DFT results

Crystal	System	Theory	Remark	Core-level Ru 3d5/2 binding energy (from the Fermi level, calibrated to one measured line) [eV]	Core-level Ru 3d5/2 binding-energy shift (relative to the substrate's own line) [eV]
Ru(0001)-(1×1)-H with H in all fcc hollows	surface Ru atom (bonded to 9 Ru, and to F of the adsorbate; level with the adsorbate-free surface's top heavy atom) beside adsorbed atomic F, coverage = 0.99/nm2	PBEsol ΔSCF on r2SCAN+rVV10 geometries	its lab check passed, but had no case like this; at best metastable, as a reacted form is lower	280.26	0.27